Task: estimate the r2SCAN result for KV2SbO8 (space group Pnma).
Answer: Sb quadrupolar coupling magnitude 11.6 MHz and max. NQR freq. (Sb) 3.49 MHz